Computed values

Q: What does r²SCAN give for yttrium ruthenium germanide (YRuGe) (Pnma, No. 62)?
A: The absorption cross section per unit volume of a small sphere in water from 400 to 700 nm is 15 μm²/μm³ and the absorption cross section per unit volume of a small sphere in water from 700 to 1350 nm is 5.4 μm²/μm³.